First-principles data

We ran r²SCAN on TaFeRu2(110) surface (Fm-3m, #225) and found that its work function Φ is 4.7 eV.
We ran r²SCAN on HfRu2In2(001) surface (I4/mmm, #139) and found that its work function Φ is 3.4 eV.
We ran r²SCAN on CoPd(100) surface (P4/nmm, #129) and found that its work function Φ is 4.5 eV.
We ran r²SCAN on Zr2Ge3(111) surface (Pmmn, #59) and found that its work function Φ is 4.1 eV.
When Ti8P9(0001) surface (P63/mmc, #194) is calculated with r²SCAN, the work function Φ is 5.7 eV.
When V2W(011) surface (Fmmm, #69) is calculated with r²SCAN, the work function Φ is 4.2 eV.
When the (110) surface of Mo4NiC2 (I4/mmm) (no spin) is calculated with r²SCAN, the work function Φ is 4.5 eV.
We ran r²SCAN on CoSn2(100) surface (I4/mcm, #140) and found that its work function Φ is 4.4 eV.
When MnFe(102) surface (Pmma, #51) is calculated with r²SCAN, the work function Φ is 4.3 eV.
When Lu2TaS6(10-12) surface (P-31m, #162) is calculated with r2SCAN+D4, the work function Φ is 5.9 eV.
We ran r²SCAN on HfNi2Si2(112) surface (I4/mmm, #139) (without spin polarization) and found that its work function Φ is 4.7 eV.
We ran DFT-LDA on the (11-20) surface of La6Rh5 (P-31m) and found that its work function Φ is 2.5 eV.
We ran r2SCAN+rVV10 on NdSiC6(0001) surface (P6/mmm, #191) and found that its work function Φ is 3.3 eV.
When ZrPd2(001) surface (I4/mmm, #139) is calculated with r²SCAN, the work function Φ is 4.5 eV.
We ran GGA-PBEsol on CaPdGe3(110) surface (Pm-3n, #223) and found that its work function Φ is 3.7 eV.
When V7Te10(20-1) surface (C2/m, #12) is calculated with r2SCAN+rVV10, the work function Φ is 5.0 eV.